[PET-OMat-S (machine-learned potential)] Cs2RbGa9 (space group I-4m2): G_VRH = 21.47 GPa, E_Hill = 51.51 GPa, elastic stiffness coefficient c11 = 59.81 GPa, elastic stiffness coefficient c12 = 9.82 GPa, elastic stiffness coefficient c13 = 13.83 GPa, elastic stiffness coefficient c33 = 63.09 GPa
[PET-OMat-S (machine-learned potential)] MoO6W (space group P-1): G_VRH = 37.19 GPa, E_Hill = 88.43 GPa, frequency of the highest optical mode at Γ in the computed cell = 982.1 cm-1, ν_VRH = 0.189, longitudinal sound velocity vl (polycrystalline) = 4.176 km s⁻¹, speed of sound (shear waves, polycrystal) = 2.587 km s⁻¹
[SevenNet-l3i5 (machine-learned potential)] GeIr2Si (space group P21): G_VRH = 30.17 GPa, E_Hill = 83.86 GPa
[MACE-MPA-0 (machine-learned potential)] Ag2In3 (space group P-3m1): G_VRH = 5.55 GPa, E_Hill = 15.99 GPa, elastic stiffness coefficient c11 = 55.84 GPa, elastic stiffness coefficient c12 = 45.74 GPa, elastic stiffness coefficient c13 = 38.54 GPa, elastic stiffness coefficient c33 = 54.57 GPa
[PET-OMat-S (machine-learned potential)] Co2Os (space group C2/c): G_VRH = 133.8 GPa, E_Hill = 339.6 GPa, frequency of the highest optical mode at Γ in the computed cell = 272.8 cm-1, alloy formation energy referenced to the P63/mmc phases of osmium and cobalt = 72.82 meV per atom, ν_VRH = 0.269, longitudinal sound velocity vl (polycrystalline) = 5.400 km s⁻¹
[PBE+D3(BJ)] MgZnCl4 (space group C2/m): G_VRH = 12.53 GPa, E_Hill = 32.00 GPa
[MACE-MPA-0 (machine-learned potential)] GePd2Si (space group P21/m): G_VRH = 49.85 GPa, E_Hill = 132.1 GPa, ν_VRH = 0.324, longitudinal sound velocity vl (polycrystalline) = 4.784 km s⁻¹, speed of sound (shear waves, polycrystal) = 2.439 km s⁻¹, ΘD (elastic) = 326.1 K
[GFN1-xTB (tight binding)] Al2Ga5InP8 (space group I-4): G_VRH = 36.22 GPa, E_Hill = 92.87 GPa, frequency of the highest optical mode at Γ in the computed cell = 399.9 cm-1, ν_VRH = 0.282, empirical Vickers hardness estimate = 5.469 GPa, longitudinal sound velocity vl (polycrystalline) = 5.813 km s⁻¹
[SevenNet-0 (machine-learned potential)] PdSi4TiZr2 (space group Pm) (remark: doubtful: it relaxed to a cell whose proportions differ from the given one's by over 8%): G_VRH = 36.97 GPa, E_Hill = 101.2 GPa, ν_VRH = 0.369
[PET-MAD-S 1.6 (machine-learned potential)] Al2AsGa3InN5 (space group P3): G_VRH = 86.28 GPa, E_Hill = 219.1 GPa, frequency of the highest optical mode at Γ in the computed cell = 660.0 cm-1, enthalpy of mixing ΔH_mix from the P31m end members Al2InGa3As6 and Al2InGa3N6 = 136.9 meV per atom, ν_VRH = 0.269, empirical Vickers hardness estimate = 13.03 GPa
[vdW-DF2] ScAlN2 (space group P4/mmm): G_VRH = 143.2 GPa, E_Hill = 340.2 GPa, enthalpy of mixing ΔH_mix from the Fm-3m end members ScN and AlN = 163.8 meV per atom, ν_VRH = 0.188, longitudinal sound velocity vl (polycrystalline) = 9.844 km s⁻¹, speed of sound (shear waves, polycrystal) = 6.102 km s⁻¹
[PBEsol] chalcopyrite magnesium silicon phosphide: G_VRH = 31.98 GPa, E_Hill = 84.10 GPa, elastic stiffness coefficient c11 = 123.9 GPa, elastic stiffness coefficient c12 = 54.76 GPa, elastic stiffness coefficient c13 = 65.47 GPa, elastic stiffness coefficient c33 = 78.47 GPa
[PBE] AlInO3 (space group R32): G_VRH = 84.44 GPa, E_Hill = 220.2 GPa, elastic stiffness coefficient c11 = 331.2 GPa, elastic stiffness coefficient c12 = 157.4 GPa, elastic stiffness coefficient c13 = 108.8 GPa, elastic stiffness coefficient c33 = 285.2 GPa
[SevenNet-l3i5 (machine-learned potential)] Al2As2Ga3P3 (space group Imm2): G_VRH = 35.97 GPa, E_Hill = 92.52 GPa
[SevenNet-0 (machine-learned potential)] Cd3Zn3S4Se2 (space group P3m1): G_VRH = 18.55 GPa, E_Hill = 50.08 GPa, elastic stiffness coefficient c11 = 80.75 GPa, elastic stiffness coefficient c12 = 45.57 GPa, elastic stiffness coefficient c13 = 37.78 GPa, elastic stiffness coefficient c33 = 97.32 GPa
[PET-OMat-S (machine-learned potential)] Fe4S7Te (space group R3): G_VRH = 118.6 GPa, E_Hill = 281.7 GPa, frequency of the highest optical mode at Γ in the computed cell = 438.3 cm-1, enthalpy of mixing ΔH_mix from the Pa-3 end members FeTe2 and FeS2 = 79.68 meV per atom, ν_VRH = 0.187, longitudinal sound velocity vl (polycrystalline) = 7.378 km s⁻¹